DFT results

| formula | space group | theory | result |
|---|---|---|---|
| ErCu4Ag | F-43m | r2SCAN meta-GGA | first-neighbor distance r(Cu–Cu) 2.47 angstrom; NN Cu–Ag separation 2.92 angstrom; NN Er–Cu separation 2.92 angstrom |
| Y₂SiAs | No. 63 | r2SCAN meta-GGA | first-neighbor distance r(Si–Si) 2.57 angstrom; NN Y–As separation 2.78 angstrom |
| CeIn₃Br₆ | No. 14 | r²SCAN+U | NN Ce–Br separation 2.92 angstrom; NN In–Br separation 3.16 angstrom |
| LaMnRu | Imma | r2SCAN meta-GGA | NN Mn–Ru separation 2.71 angstrom; NN La–Ru separation 2.74 angstrom |
| AuTe₂Se | No. 12 | r²SCAN+rVV10 | NN Au–Te separation 2.76 angstrom; NN Te–Se separation 2.83 angstrom |
| BiH₄Cl | No. 11 | r²SCAN+rVV10 | first-neighbor distance r(H–H) 0.75 angstrom; NN Bi–Cl separation 2.72 angstrom |
| C₁₃H₁₁Br₂NO₃S₂ | No. 2 | r²SCAN+rVV10 | NN H–O separation 1.00 angstrom; NN H–N separation 1.04 angstrom; NN C–H separation 1.08 angstrom; NN C–O separation 1.23 angstrom; first-neighbor distance r(C–C) 1.36 angstrom; NN C–N separation 1.36 angstrom |
| BaFe₂AmO₅ | No. 123 | r²SCAN+U | NN Fe–O separation 2.01 angstrom; NN Am–O separation 2.47 angstrom; NN Ba–O separation 2.80 angstrom |
| Ca₃AuSb₂ | No. 62 | r²SCAN+rVV10 | NN Au–Sb separation 2.77 angstrom; NN Ca–Au separation 3.02 angstrom |
| FeRuBr₆ | No. 8 | r²SCAN+U+rVV10 | NN Fe–Br separation 2.49 angstrom; NN Ru–Br separation 2.50 angstrom |
| Ca2PdSi2 | P4/mbm | r2SCAN meta-GGA | first-neighbor distance r(Si–Si) 2.50 angstrom; NN Pd–Si separation 2.58 angstrom; NN Ca–Si separation 2.95 angstrom |
| Mg₂Ag₃Zn₃ | No. 47 | r2SCAN meta-GGA | first-neighbor distance r(Zn–Zn) 2.76 angstrom; NN Ag–Zn separation 2.78 angstrom; NN Mg–Ag separation 2.78 angstrom |
| In₂GaI₅ | No. 8 | r²SCAN+rVV10 | NN Ga–I separation 2.54 angstrom; NN In–I separation 3.14 angstrom |
| CuScSnS3 | Pnma | r2SCAN meta-GGA | NN Cu–S separation 2.26 angstrom; NN Sc–S separation 2.54 angstrom; NN Sn–S separation 2.87 angstrom |
| Na₂Al₂SnO₆ | No. 162 | r2SCAN meta-GGA | NN Al–O separation 1.93 angstrom; NN Sn–O separation 2.07 angstrom; NN Na–O separation 2.42 angstrom |
| La4CoIr | Cmmm | r2SCAN meta-GGA | NN La–Co separation 2.72 angstrom; NN La–Ir separation 2.84 angstrom |